| compound | space group | system | functional | result |
|---|---|---|---|---|
| BaCa$_2$Mg | C2/m, #12 | point defect $\mathrm{Y_{Ba}}$, 1 in every 8 substituted | r²SCAN | lattice parameter a 8.167 Å; b 8.171 Å; length of lattice vector c 10.73 Å; mean dopant–neighbour distance over the 4 closest atoms 3.305 Å; change in average atomic volume -2.654 % |
| HfRhAs | Pnma, #62 | point defect $\mathrm{Si_{As}}$, 1 in every 8 substituted | r²SCAN | lattice parameter a 6.561 Å; b 3.895 Å; length of lattice vector c 7.566 Å; mean dopant–neighbour distance over the 9 closest atoms 2.613 Å; change in average atomic volume -0.393 % |
| Ti$_3$Nb$_2$Ru$_6$Al | Pmm2, #25 | - | r²SCAN | lattice parameter a 3.096 Å; b 6.157 Å; length of lattice vector c 9.248 Å |
| Mo4AlS8 | F-43m | In substituting for Mo, 1 in 8 | GGA-PBEsol | lattice parameter a 9.810 Å; mean dopant–neighbour distance over the 9 closest atoms 2.903 Å; change in average atomic volume 4.415 % |